Formula; Symmetry; Case; Theory; Remark; Result
Ta5Fe; P4/mmm; -; MACE-MPA-0 (machine-learned potential); -; volume per atom 17 Å3/atom
CaY2Cu6; P6/mmm; -; HISS; -; DOS within ~0.2 eV of EF 0.417 states/eV per atom
Ba2MgB2O6; R-3m; Se substituting for O, 1 in 24; r²SCAN+D3(BJ); -; substitution energy E_sub 5.1 eV
NaC; Immm; (0 1 0) facet, 8.1 Å thick; HSE06; -; surface energy σ 0.5 J/m²
GeSi7; R3m; Sb substituting for Si (site 12 of 14), 1 in 42; r2SCAN; -; substitution energy E_sub 1.2 eV
GeSi3C; R3m; Co_Si (site 3 of 6), 1 out of 18; r²SCAN+rVV10; -; DOS within ~0.4 eV of EF 0.158 states/eV per atom
A15 Ti3Au; -; Mn_Ti, 1 out of 24; r2SCAN; doubtful: the cells may be in different spin or electronic states, so their differences needn't come from the stated change; "unit cell dimension a 5.083 Å; mean dopant–neighbour distance over the 14 closest atoms 2.942 Å; per-atom volume change ΔV/V0 -0.076 %"
ScAuSnS2Se; Cmcm; (010) surface, 14.0 Å film; PBEsol; -; ionization potential 4.9 eV
Sc4AsTe3; Cmmm; P_As, 1 out of 4; optPBE-vdW; -; DOS within ~0.4 eV of EF 0.625 states/eV per atom
ZrV4W; F-43m; neutral v_W, relative to the pure elements, supercell of 24 atoms; PET-OMAD-S (machine-learned potential); -; formation energy E_f 3.9 eV
Y8SiBi3Te4; R-3m; neutral V_Te (site 2 of 2), relative to the pure elements, supercell of 32 atoms; MS-PBEl; doubtful: it includes the strain energy of another functional's geometry; formation energy E_f 3.7 eV
Y8Ge5Te; I-4; Bi substituting for Ge (site 1 of 2), 1 in 10; r2SCAN; -; "unit cell dimension a 8.997 Å; unit-cell parameter c 8.849 Å; mean dopant–neighbour distance over the 8 closest atoms 3.181 Å; per-atom volume change ΔV/V0 1.627 %"
Heusler Co2MnGa; Fm-3m; Ru substituting for Co, 1 in 16; PBEsol; -; "DOS within ~0.4 eV of EF 0.702 states/eV per atom; spin polarisation in the vicinity of the Fermi level 58.86 %; M_tot per cell 31.63 μB; maximum atom-resolved spin moment 2.667 μB"
Co2FeNi; Pmm2; -; WC; doubtful: it includes the strain energy of another functional's geometry; formation energy referenced to the P-6m2 phases of CoNi and CoFe -51.25 meV atom⁻¹
Fe6Ga; R-3m; (0001) facet, 17.1 Å thick; HSE06; -; work function φ 3.6 eV
Sc2CrIr5B2; P4/mbm; O_B, 1 out of 8; r2SCAN; -; "unit cell dimension a 9.285 Å; unit-cell parameter c 3.142 Å; mean dopant–neighbour distance over the 6 closest atoms 2.275 Å; per-atom volume change ΔV/V0 1.071 %"